Simulation summary

When orthorhombic Li₃Se₂TaTe₂ [#35] is calculated with LDA (remark: doubtful: it includes the strain energy of another functional's geometry), the formation energy per atom is -0.76 eV/atom.